Computed values

Within PBE, NiCo$_{2}$Fe$_{3}$ (space group Cmmm, orthorhombic) (under biaxial strain of +2% in the (001) plane) is found to have a first-shell Fe bond distance (max.) of 2.910 angstrom and an out-of-plane strain normal to (001) of -3.572 %.
NiCo$_{4}$Fe$_{5}$ (space group Cmmm, orthorhombic) was studied in PBEsol, where its first-shell Fe bond distance (max.) equals 2.436 angstrom.